We ran r2SCAN+U on double perovskite La2CoFeO6 in P21/c and found that its effective density of states for holes at T = 300 K is 4.3e+19 per cm³, its spacing between the uppermost valence band and the next one of like spin is 0.00 eV and its energy spacing ΔE between the α- and β-spin valence-band tops is 0.24 eV.

We ran r2SCAN+U+rVV10 on ZnMn₃O₁₀ in #1 and found that its effective density of states for holes at T = 300 K is 1.5e+21 per cm³, its spacing between the uppermost valence band and the next one of like spin is 0.00 eV and its energy spacing ΔE between the α- and β-spin valence-band tops is 0.34 eV.

When Li₄SnOsO₆ in #5 is calculated with r2SCAN, the effective density of states for holes at T = 300 K is 8e+20 per cm³, the spacing between the uppermost valence band and the next one of like spin is 0.00 eV and the energy spacing ΔE between the α- and β-spin valence-band tops is 0.45 eV.

We ran r2SCAN+U on Co3Cr3Te2O16 in Cm and found that its effective density of states for holes at T = 300 K is 1.9e+20 per cm³, its spacing between the uppermost valence band and the next one of like spin is 0.08 eV and its energy spacing ΔE between the α- and β-spin valence-band tops is 0.61 eV.

When K₂CrF₈ in #12 is calculated with r2SCAN, the effective density of states for holes at T = 300 K is 1.4e+21 per cm³, the spacing between the uppermost valence band and the next one of like spin is 0.06 eV and the energy spacing ΔE between the α- and β-spin valence-band tops is 0.62 eV.